Computed values

According to PET-OMat-S (machine-learned potential), Ba4SrCa3Bi4 (space group I-42m) has an isotropic aggregate V_S of 1.525 km/s and a θ_D from the mean sound velocity of 146.2 K.